[r2SCAN with a full core hole] amorphous InGaZnO4, O atom (neighbours Ga at 1.85 Å (which has 4 O), Ga at 1.86 Å (4 O), In at 2.13 Å (4 O); 2.95 Å from the defect) at an O vacancy (charge 0; the missing O was bonded to 3 In and 1 Ga; nearest metals In at 1.5 Å, In at 2.1 Å, Ga at 2.5 Å, In at 2.8 Å and Ga at 3.5 Å) (remark: such values missed their lab check; a learned potential made the glass): O K-edge XAS onset shift vs. the same atom in the defect-free structure = 0.27 eV, O K-edge XAS centroid shift vs. the same atom in the defect-free structure = 0.21 eV